DFT results

perovskite-phase CaTiO3 with Pb occupying 6 of the Ca sites in 8 formula units, one quasi-random structure, cell and atomic positions fully optimized by DFT-PBEsol (remark: not checked against measurements; functionals give different forms of the perovskite cell) → total energy relative to the perovskite end members (0.25 CaTiO3 + 0.75 PbTiO3) 53.6 meV per formula unit